DFT results

* gas-phase formation of NbH3F2 and SiH3F from NbH2F3 and SiH4 via ligand exchange: ωB97M-V//ωB97X-D3(BJ) (remark: not checked against measurements) ΔH_r(T = 298 K) -1.3 kJ/mol, reaction free energy ΔG at 100 °C and 1 bar -6.3 kJ/mol, reaction free energy ΔG at 200 °C and 1 bar -7.7 kJ/mol, reaction free energy ΔG at 300 °C and 1 bar -9.1 kJ/mol, reaction free energy ΔG at 400 °C and 1 bar -10.5 kJ/mol
* C-type Y2O3, point defect Sb_Y, Y site with 6 O ligands, mean bond length 2.28 Å, net spin moment 0 μB when the charge is -2 and 1 μB when it is -3: HISS (remark: it has rearranged away from the named sites; one charge is never the lowest (negative U)) generalised configuration coordinate offset ΔQ between the -2 and -3 charge states 8.65 amu^½ Å, largest single-atom relaxation between charge states -2 and -3 0.72 Å
* Sr+Ta co-substituted Hf0.5Zr0.5O2 with the tetragonal P42/nmc structure (cation-site fractions: 6.25% Sr, 12.5% Ta), cell and ions relaxed to zero stress, single Hf13Zr13Ta4Sr2O64 SQS cell: PBEsol (remark: the same calculation in r2SCAN+rVV10 missed its lab check; the tetragonal cell is distorted, and is tetragonal only on average) mean static k value at fixed strain 32.1, lowest eigenvalue of the clamped static dielectric tensor 27.8, second-largest principal static permittivity at constant strain 32.2, highest principal static k value at fixed strain 36.4
* amorphous multicomponent oxide with In, Ga and Zn cations in a mole ratio of 1:2:1, O atom (bonded to 1 In and 2 Ga; 3.16 Å from the defect) at interstitial H (charge -1; as a hydroxyl; nearest metals Zn at 2.5 Å, Zn at 2.5 Å, Ga at 2.6 Å, Ga at 2.6 Å and Ga at 2.9 Å): r2SCAN (remark: such values missed their lab check; a learned potential made the glass; metals trap two of the electrons, and in HSE06 such forms are almost never as stable as charge +1; includes a lasting rearrangement of the glass) ¹⁷O quadrupolar coupling constant C_Q 6.35 MHz, asymmetry η_Q of the quadrupole coupling tensor 0.19
* hydroxylated α-Al2O3(0001), with 15.3 bridging OH per nm², band of the torsion of CH3 bonded to Si (mixed with the skeletal bend at OH bonded to two Al; skeletal bend at Al bonded to six O; 4 modes per cell) at the reacting site before the step O-SiMe3* + AlMe3 → O-AlMe2* + SiMe4 (earlier: SiMe3(NMe2) binds at O-H and loses NMe2 as HNMe2), 1.4 nm² cell: PBEsol (remark: such values missed their lab check in r2SCAN+rVV10; less sure, as it couples to atoms that were held) ω_harm (intensity-weighted mean) 329 cm-1
* bare β-Ga2O3(010), reaction Ga* + 3 HCl(g) + NMe3(g) → Ga vacancy holding 3 H + GaCl3(NMe3)(g) at a top Ga atom (originally bonded to 3 O), 1.37 nm² cell: ωB97M-V//r2SCAN+rVV10 (remark: not checked against measurements; the surface is metastable, as it has a lower form) total reaction energy per atom removed -5.64 eV
* amorphous multicomponent oxide with In, Ga and Zn cations in a mole ratio of 1:4:1, O atom (bonded to 3 Ga and 1 Zn; to 2 Ga and 1 Zn without the defect; 2.30 Å from the defect) at an O vacancy holding one H (charge -1; as H on metal; the missing O was bonded to 1 In and 2 Ga; nearest metals In at 1.8 Å, Ga at 1.8 Å, Ga at 2.4 Å, Ga at 3.2 Å and Ga at 3.3 Å): LAK on r2SCAN geometries (remark: such values missed their lab check; a learned potential made the glass; metals trap two of the electrons, and in HSE06 such forms are almost never as stable as charge +1) ¹⁷O quadrupolar coupling constant C_Q -2.93 MHz
* Si3Ge (space group P-4m2) in which N replaces 1.56% of the Ge atoms (1.9×10²⁰ cm⁻³), ordered alloy, periodic neutral dopants, undoped r2SCAN lattice, site symmetry m, no SOC: r2SCAN (remark: not checked against measurements) calculated band gap E_g of the undoped host 0.553 eV